Simulation summary

Task: estimate the RPBE//r²SCAN+rVV10 result for the etch step (*O)3Si(SH) + HF(g) → (*O)3SiF + H2S(g) (HF replacing SH) on α-cristobalite SiO2(101) at a single-silanol coverage of 4.9 groups/nm² (lateral cell size: 1.63 nm²) (remark: not checked against measurements).
Answer: E_ads of the reactant (negative if bound) -0.34 eV, relative energy of the separated products (separated reactants = 0) -0.87 eV, reaction energy from separated reactants to separated products at the most favorable site found -0.95 eV, ΔE_rxn from isolated reactants to adsorbed products (before desorption) -0.86 eV and E_des of the gaseous product -0.02 eV